Computed values

Calculations on ZnEt2 adsorbed on bare wurtzite ZnO(10-10) (coverage 0.54 per nm², reacted: split into ZnC2H5 (on O) and C2H5 (on Zn), 1 Zn-C bond opened) with ωB97M-V//r²SCAN+rVV10 (remark: not checked against measurements; other products may be lower) yield an energy change on reactive adsorption of the gas-phase molecule (negative if exothermic) of -1.80 eV.
With transition-state theory on optB88-vdW//r²SCAN+rVV10, we obtain for the reaction [C5H7O2]* + Ru(tmm)(CO)3 → [C5H7O2]Ru(tmm)(CO)2* + CO (Ru(tmm)(CO)3 = tricarbonyl(trimethylenemethane)ruthenium) at a full inhibitor layer of acetylacetone (enol) (bound by Hacac + OH* → C5H7O2* + H2O; 3.0 per nm²), less one molecule per cell, on hydroxylated m-ZrO2(-111) with 4.5 bridging OH/nm² (1.33 nm² slab cell, gas phase at 10 Pa) (remark: not checked against measurements; from a constrained structure, not a true saddle; the reference layer relaxed to a lower form; with estimated vibrations) a base-10 logarithm of the unimolecular rate constant from the adsorbed state in s⁻¹ at 250 °C of -8.5.
Calculations on the dissociation of an isolated SiHFBrI molecule into SiFBrI and H⁻ upon capture of a free electron with r²SCAN-D4//ωB97X-D3(BJ) (remark: not checked against measurements) yield a thermochemical reaction threshold ΔE(0 K) of 2.91 eV.
With DFT (PBEsol), we obtain for wurtzite AlN with Sr on 25% of the cation sites and Hf on 25% of the cation sites (stress-free, one quasi-random Al24Sr12Hf12N48 cell, single domain) (remark: the same calculation in r2SCAN+rVV10 missed its lab check) a 33 component of the piezoelectric strain tensor d of 27.1 pm/V, a 31 component of the piezoelectric strain tensor d of -10.4 pm/V, a 15 component of the piezoelectric strain tensor d of -5.3 pm/V and an effective d33,f of a film clamped by its substrate, along c of 12.13 pm/V.
Calculations on the gas-phase reaction ZrCp(OtBu)3 → ZrCp(OH)(OtBu)2 + Me2C=CH2 with PBE0-D3(BJ) yield a transition-state imaginary wavenumber (magnitude) of 1484 cm^-1, a r‡(C···H), breaking of 1.249 angstrom, a r‡(O···C), breaking of 2.169 angstrom and a forming O-H bond length in the transition state of 1.425 angstrom.
With ωB97X-D3(BJ), we obtain for the oxidative addition reaction RhCl(CO) + HCl → RhHCl2(CO) in the gas phase a charge on the rhodium centre in the product by Hirshfeld partitioning of 0.45 e.
Calculations on B2 ScCu with HSE06 hybrid DFT (remark: not checked against measurements) yield a combined area of the spin-up and spin-down Fermi surfaces of 34.0 Å⁻², an average Fermi velocity of 7.15 ×10⁵ m/s and a DOS at EF of 0.534 states/(eV atom).
Calculations on the reaction Cl* + H* → HCl(g) (recombinative desorption) at two neighbouring atoms of a step's edge (C-Cl and C-H) on otherwise H-covered 4H-SiC(0001) with bilayer steps (2.62 nm² cell) with RPBE//r²SCAN+rVV10 (remark: not checked against measurements) yield a reaction energy including product desorption of 2.44 eV.
With r²SCAN + Landauer transport, we obtain for the Σ25 (430)[001] symmetric tilt grain boundary in CsCl-type IrAl (remark: this method missed its lab check on pure metals' clean boundaries; a lower structure may exist; may not be converged) a Sharvin-corrected specific resistance of 4.95 fΩ m², a mean electron reflectance of 60.5 % and a Landauer G/A of 0.1224 ×10¹⁵ S/m².
Calculations on the reaction SiH2Cl2(g) → SiH2Cl* + Cl* (dissociative adsorption) at the two atoms of one dimer (bare Si and bare Si) on otherwise hydrogen-terminated silicon (001)-(2×1) with one phosphorus atom in the nearest equivalent top site not bonded to the reaction site (hydrogen-free phosphorus atom, 2.36 nm² lateral cell) with r²SCAN+rVV10 yield a zero-point vibrational contribution to the activation energy out of the adsorbed precursor state of -0.01 eV, a change in the transition-state energy on including ZPE, versus separated reactants of 0.00 eV, a zero-point energy correction to the adsorption energy before reaction of 0.01 eV and a zero-point energy correction to the reaction energy from the separated reactants to the product of 0.02 eV.
Calculations on an Al atom (in CH3Al; bonded to C, and to 3 N of the surface) of the adsorbed product of the step N-H* + N-AlMe2* → (N)2AlMe* + CH4 (earlier: AlMe3 monomer binds at N-H and loses Me as CH4) on NH2/H-terminated AlN(10-10) (one NH2 on each top-layer Al, one H on each top-layer N) (adsorbed at an areal density of 1.08/nm²) with r²SCAN ΔSCF on r²SCAN+rVV10 geometries (remark: its lab check passed, but had no case like this; its calibration, in a metal, may not carry over; the product may have lower forms) yield an Al 2p3/2 BE (vs. E_vac of the adsorbate-free surface, one-point calibration to experiment) of 77.57 eV.
With ωB97M-V//ωB97X-D3(BJ), we obtain for the formation of the ZrHCl⁺/Cl⁻ ion pair in electron collisions with free ZrHCl2 molecules (remark: not checked against measurements) a thermochemical reaction threshold ΔE(0 K) of 8.77 eV.
With transition-state theory on optB88-vdW//r²SCAN+rVV10, we obtain for Mo(CO)6 adsorbed on a full inhibitor layer of 1,3-dimethylimidazol-2-ylidene (bound by IMe + H* → C5H9N2*; 0.7 per nm²) on amorphous SiO2 with 4.1 OH/nm² (1.45 nm² slab cell, gas phase at 10 Pa) (remark: not checked against measurements; one patch of a glass that a learned potential made; the slab has a lower form; with estimated vibrations) a log10(θ) at adsorption-desorption equilibrium for the intact molecule, 250 °C, reactions ignored of -6.3.
With DFT-LDA, we obtain for tetragonal (P42/nmc) ZrO2 with Y on 6.25% of the cation sites and compensating vacancies on 1.56% of the O sites (clamped to the polar phase's (111) plane at +2% biaxial strain, in its own lowest orientation, one quasi-random Zr30Y2O63 cell) (remark: the same calculation in r2SCAN+rVV10 missed its lab check; the tetragonal cell is distorted, and is tetragonal only on average) a ΔE vs. polar Pca21 film of -19.3 meV per formula unit.
With r2SCAN meta-GGA, we obtain for an In atom (neighbours O at 2.08, 2.14, 2.14, 2.15 and 2.21 Å; nearest metal Zn at 3.12 Å; 4.02 Å from the defect) at an O vacancy (charge +1; the missing O was bonded to 1 Ga and 3 Zn; nearest metals Ga at 1.7 Å, Zn at 1.7 Å, Zn at 2.2 Å, Zn at 2.6 Å and Zn at 2.9 Å) in amorphous multicomponent oxide with In, Ga and Zn cations in a mole ratio of 1:1:4 (remark: a learned potential made the glass; this form is never the stable one in HSE06) a s-like net spin within the atom's PAW radius of -0.001 electrons, an atomic p spin population (PAW sphere) of -0.001 electrons and a local d spin magnetization in the PAW sphere of 0.001 electrons.
Calculations on an O atom (bonded to 2 In, 1 Ga and 1 Zn at 1.91 to 2.30 Å) in amorphous multicomponent oxide with In, Ga and Zn cations in a mole ratio of 10:1:1 (no defects, quench #3) with r²SCAN with semicore states (remark: such values missed their lab check; a learned potential made the glass) yield a C_Q(¹⁷O) of 3.82 MHz.
With PBE0-D3(BJ)//ωB97X-D3(BJ), we obtain for gaseous OsBr4 (name: osmium tetrabromide) (remark: not checked against measurements; a ground state's spin is unsure) a vertical ionization energy of 8.61 eV, an IE_ad of 8.58 eV, a vertical EA of 2.50 eV and an electron affinity E(optimized neutral) − E(optimized anion) of 3.51 eV.
Calculations on a-In-Ga-O (In:Ga = 3:1) containing an O_i defect (site with a peroxide configuration at q = 0, O–Ga and O–In bonds of 1.95 and 2.22 Å on one O and 1.93 and 2.33 Å on the other, respectively) with r2SCAN meta-GGA (remark: a learned potential made the glass; not checked against measurements, and a related check on crystals missed; a single hole may be bound too weakly; one site in one model) yield an Ec − ε(0/−1) of 0.31 eV, an Ec − ε(−1/−2) of 0.54 eV, an ε(0/−1) − Ev of 0.97 eV and an ε(−1/−2) − Ev of 0.74 eV.
Calculations on RuO4 adsorbed on a full inhibitor layer of butyltrihydroxysilane (bound by Si(nBu)(OH)3 + NH2* → SiC4H11O3* + NH3; 3.4 per nm²) on amorphous Si3N4 surface with 4.3 NH2 nm⁻² and 4.3 NH nm⁻² (A = 1.16 nm² per cell) with r²SCAN+rVV10 (remark: not checked against measurements; one patch of a glass that a learned potential made; the slab has a lower form) yield an adsorption energy for molecular (undissociated) adsorption, negative if favourable of -0.44 eV.
Calculations on the reaction O-MoF5* + H2O → O-MoF4(OH)* + HF (co-reactant's ligand exchange; following O-H* + MoF6 → O-MoF5* + HF; the grafted Mo is bonded to two O of the surface) on hydroxylated monoclinic HfO2(-111) with 2.3 terminal and 2.3 bridging OH/nm² (A = 1.31 nm² per surface cell) with HSE06-D3(BJ)//r²SCAN+rVV10 (remark: not checked against measurements; the reference surface relaxed to a lower form) yield an energy of adsorption before reaction, with negative values for bound states of -1.40 eV, a reaction energy from separated reactants to separated products of 0.24 eV, an E(separated products, best site found) − E(separated reactants) of 0.19 eV, an energy change from separated reactants to products still adsorbed on the surface of -0.43 eV and an energy of desorption of the gaseous product of 0.67 eV.
Calculations on the ionizing electron–MoF4(OH) collision in the gas phase that yields the MoF4 cation, a neutral OH fragment and 2 free electrons with B2GP-PLYP-D3(BJ)//ωB97X-D3(BJ) (remark: not checked against measurements) yield a thermochemical reaction threshold ΔE(0 K) of 12.86 eV.
With r²SCAN-D4//PBE0-D3(BJ), we obtain for gaseous IrF (remark: spin-orbit coupling is treated only roughly) an energy of the BS singlet above the triplet of 32.9 kJ/mol.
Calculations on the etch reaction InF3(s) + 2 HCOOH(g) → InF(HCOO)2(g) + 2 HF(g) of bulk InF3 in R-3c with rev-vdW-DF2//r²SCAN+rVV10 (remark: only r2SCAN+rVV10 has a lab check's verdict) yield a ΔE_rxn per atom removed (overall reaction) of 1.97 eV.
With r2SCAN meta-GGA, we obtain for an O atom (bonded to 2 In and 1 Zn; 3.65 Å from the defect) at interstitial H (charge -1; as a hydroxyl; nearest metals Zn at 2.5 Å, In at 2.7 Å, In at 2.8 Å, Ga at 2.9 Å and Zn at 2.9 Å) in amorphous In-Ga-Zn oxide (In:Ga:Zn = 2:2:1) (remark: such values missed their lab check; a learned potential made the glass; it may ionize in a larger cell; metals trap two of the electrons, and in HSE06 such forms are almost never as stable as charge +1; includes a lasting rearrangement of the glass) a C_Q(¹⁷O) of 4.66 MHz and an electric field gradient asymmetry parameter of 0.12.